At the r2SCAN+rVV10 level, HO2Y (P21/m) shows a formation enthalpy of -2.9 eV/atom.